First-principles data

Task: estimate the SevenNet-0 (machine-learned potential) result for YGeTaO6 (P42nm).
Answer: C44 59.72 GPa, ν_H 0.308, polycrystalline longitudinal sound velocity 6.539 km/s, transverse elastic wave velocity in the polycrystal 3.446 km/s and elastic Debye temperature θ_D 498.8 K

Task: estimate the MACE-MPA-0 (machine-learned potential) result for Ti4Ag3AuCd8 (I4/mmm).
Answer: C44 48.06 GPa, ν_H 0.325, polycrystalline longitudinal sound velocity 3.590 km/s, transverse elastic wave velocity in the polycrystal 1.827 km/s and elastic Debye temperature θ_D 227.3 K